{"compound": "TiSn2S4Se2", "space_group": "P3m1", "system": "neutral selenium-site vacancy (V_Se) (next to 3 Ti), 36-atom cell", "method": "rev-vdW-DF2", "remark": "doubtful: the moment doesn't fit the electron count, so bands are partly filled on this k-mesh", "total spin magnetic moment of the cell [μ_B]": 1.869, "largest local magnetic moment (spin contribution) [μ_B]": 0.496}
{"compound": "ZrTi3O8", "space_group": "C222", "system": "niobium dopant on a titanium site (Nb_Ti) (site 1 of 2), 1 in 9", "method": "PBE", "remark": "doubtful", "total spin magnetic moment of the cell [μ_B]": 0.333, "largest local magnetic moment (spin contribution) [μ_B]": 0.049}